| Formula | Symmetry | Functional | Result |
|---|---|---|---|
| orthorhombic Rb₃PtO₂ | Pnnm | r²SCAN+rVV10 | EFG tensor eigenvalue Vzz for O -8.70 ×10²¹ V/m²; ηQ(O) 0.06; O quadrupolar coupling constant CQ (absolute value) 5.38 MHz; highest O NQR frequency 1.61 MHz |
| CsRbAlF6 | P3m1 | DFT (r2SCAN) | unscreened plasma energy of the conduction electrons 0.45 eV; lowest of the three principal unscreened plasma energies 0.28 eV; lowest bulk plasmon energy 1.12 eV; width of the transparent region above the plasmon frequency 9.66 eV; opaque-surface solar absorptance α_sol 89 %; daylight transmittance of a 10 nm film 97 % |